methyl-terminated amorphous SiO2 with residual OH (2.8 Si-CH3 and 1.4 OH per nm²), a model of SiOCH, reaction C3H9Si* + NH3 → C3H11NSi + H* at a full inhibitor layer of (dimethylamino)trimethylsilane (bound by SiMe3(NMe2) + H* → SiC3H9* + C2H7N; 0.7 per nm²), 10 Pa gas pressure, 1.45 nm² cell by transition-state theory on rev-vdW-DF2//r2SCAN+rVV10 (remark: r2SCAN+rVV10 missed its lab check on layers' densities and losses; one patch of a glass that a learned potential made; the slab may have a lower form) -> log10 of the site-normalised net rate (s⁻¹) at 150 °C, parallel reactions not considered -12.5, log10 of the site-normalised net rate (s⁻¹) at 250 °C, parallel reactions not considered -10.1, log10 of the site-normalised net rate (s⁻¹) at 350 °C, parallel reactions not considered -8.4, log10 of the site-normalised net rate (s⁻¹) at 450 °C, parallel reactions not considered -7.2